Simulation summary

[harmonic transition-state theory on r²SCAN+rVV10//rev-vdW-DF2] RhCl(CO)₂* dissociation into RhCl(CO)* and CO* on Rh(211) with 7.5 preadsorbed NH per nm², A = 1.07 nm² (remark: the same calculation in rev-vdW-DF2 missed its lab check on clean surfaces' barriers; the layer rearranges into a higher form than its reference, and a lower one may exist; an adsorbed state may be short-lived; the slab's lower magnetic state isn't used; may be too fast, as any rise to the separated fragments isn't counted): log10 of the forward rate coefficient in s⁻¹ at 200 °C = 11.9, log10 of the forward rate coefficient in s⁻¹ at 300 °C = 12.1, log10 of the forward rate coefficient in s⁻¹ at 400 °C = 12.2
[harmonic transition-state theory on RPBE//rev-vdW-DF2] reaction Mo(CH2CHCH2)Cp(CO)* → Mo(CH2CHCH2)(Cp)* + CO* on Mo(321) (remark: an adsorbate's ring lies on the surface, and has nearly left its metal; the barrier may be too low, as DFT didn't follow the whole path): log10 of the forward rate coefficient in s⁻¹ at 200 °C = 6.2, log10 of the forward rate coefficient in s⁻¹ at 300 °C = 7.4, log10 of the forward rate coefficient in s⁻¹ at 400 °C = 8.3
[harmonic transition-state theory on r²SCAN+rVV10//rev-vdW-DF2] reaction Ru(cyclo[CH2CHCHCHCHCH])* → Ru* + cyclo[CH2CHCHCHCHCH]* on Ru(0001) precovered with 3.9 CO per nm², A = 1.02 nm² (remark: the same calculation in rev-vdW-DF2 missed its lab check on clean surfaces' barriers; DFT didn't follow the whole path): log10 of the forward rate coefficient in s⁻¹ at 200 °C = 3.6, log10 of the forward rate coefficient in s⁻¹ at 300 °C = 5.0, log10 of the forward rate coefficient in s⁻¹ at 400 °C = 6.0, log10 of the reverse rate constant in s⁻¹ at 300 °C, per site at unit coverages = 1.2
[harmonic transition-state theory on rev-vdW-DF2] the reaction cyclo[CH2CH2CHCHCH]* → CpH* + H* on Al/Ru-terminated RuAl(110) (remark: this method missed its lab check on barriers): log10 of the forward rate coefficient in s⁻¹ at 200 °C = 12.4, log10 of the forward rate coefficient in s⁻¹ at 300 °C = 12.5, log10 of the forward rate coefficient in s⁻¹ at 400 °C = 12.5, log10 of the reverse rate constant in s⁻¹ at 300 °C, per site at unit coverages = 7.4